Computed values

Hg(OH)F (mercury hydroxyfluoride) [Pmn21] was studied in r2SCAN+rVV10 (remark: without LO-TO splitting), where its highest Γ-point phonon frequency equals 3365 cm^-1.
CaAl2S4 (calcium thioaluminate) [I-4] was studied in r2SCAN meta-GGA (remark: without LO-TO splitting), where its highest Γ-point phonon frequency equals 470 cm^-1.
TlTaOI4 [C2] was studied in r2SCAN+rVV10 (remark: without LO-TO splitting), where its highest Γ-point phonon frequency equals 468 cm^-1.
Within r2SCAN+rVV10, Cd2ZrF8·6H2O [C2/c] (remark: without LO-TO splitting) is found to have a highest Γ-point phonon frequency of 3478 cm^-1.
Within r2SCAN+rVV10, ZnAl2SiP4 [Pmc21] (remark: without LO-TO splitting) is found to have a highest Γ-point phonon frequency of 501 cm^-1.
Within r2SCAN+rVV10, Li2SeI6 [C2/m] (remark: without LO-TO splitting) is found to have a highest Γ-point phonon frequency of 321 cm^-1.
Within r2SCAN meta-GGA, ordered Na0.5Li0.5Br [Pmc21] (remark: without LO-TO splitting) is found to have a highest Γ-point phonon frequency of 331 cm^-1.
Within HSE06 hybrid DFT, HgTaF6 [C2/m] (remark: without LO-TO splitting) is found to have a highest Γ-point phonon frequency of 711 cm^-1.
Y2SiO4(CN2) [P-1] was studied in r2SCAN+rVV10 (remark: without LO-TO splitting), where its highest Γ-point phonon frequency equals 2087 cm^-1.
Within HSE06 hybrid DFT, Pb2TeO5 [C2/c] (remark: without LO-TO splitting) is found to have a highest Γ-point phonon frequency of 719 cm^-1.
Within HSE06 hybrid DFT, NaMoO3F [Pnma] (remark: without LO-TO splitting) is found to have a highest Γ-point phonon frequency of 1060 cm^-1.
Within r2SCAN meta-GGA, ordered Cs0.2Li0.8Cl [Pmc21] (remark: without LO-TO splitting) is found to have a highest Γ-point phonon frequency of 439 cm^-1.
AcGaO3 [Cm] was studied in GGA-PBEsol (remark: without LO-TO splitting), where its highest Γ-point phonon frequency equals 635 cm^-1.
LuIn8P9S36 [I-4] was studied in r2SCAN+rVV10 (remark: without LO-TO splitting), where its highest Γ-point phonon frequency equals 568 cm^-1.
Within r2SCAN+rVV10, BeP2O6 [I41/a] (remark: without LO-TO splitting) is found to have a highest Γ-point phonon frequency of 1389 cm^-1.
Within r2SCAN meta-GGA, K2ScReO6 [R-3m] (remark: without LO-TO splitting) is found to have a highest Γ-point phonon frequency of 911 cm^-1.
LiVIrIn [F-43m] was studied in r2SCAN meta-GGA (remark: without LO-TO splitting), where its highest Γ-point phonon frequency equals 411 cm^-1.
TaO2(CNO) [C2/m] was studied in r2SCAN+rVV10 (remark: without LO-TO splitting), where its highest Γ-point phonon frequency equals 2292 cm^-1.
Within r2SCAN meta-GGA, LiCN (lithium cyanide) [Pnma] (remark: without LO-TO splitting) is found to have a highest Γ-point phonon frequency of 2174 cm^-1.
Tl3InCl4 [Pmm2] was studied in r2SCAN+rVV10 (remark: without LO-TO splitting), where its highest Γ-point phonon frequency equals 189 cm^-1.
K3AgCl4 [R3m] was studied in r2SCAN+rVV10 (remark: without LO-TO splitting), where its highest Γ-point phonon frequency equals 199 cm^-1.
NaMgPO4 (sodium magnesium orthophosphate) [I-4] was studied in r2SCAN meta-GGA (remark: without LO-TO splitting), where its highest Γ-point phonon frequency equals 1037 cm^-1.
ordered Ge0.875Si0.125AsSe [Fdd2] was studied in r2SCAN+rVV10 (remark: without LO-TO splitting), where its highest Γ-point phonon frequency equals 436 cm^-1.
Within r2SCAN meta-GGA, RaCaPb2F8 [I-4m2] (remark: without LO-TO splitting) is found to have a highest Γ-point phonon frequency of 342 cm^-1.